Within r²SCAN+rVV10 with HSE06 band edges, N on Te's site in Ga2TeS2 (Cc) (remark: further charges may be stable) is found to have a charge-state transition level (0/-) referenced to the VBM of 0.14 eV and a charge-state transition level (0/-) under the CBM of 2.39 eV.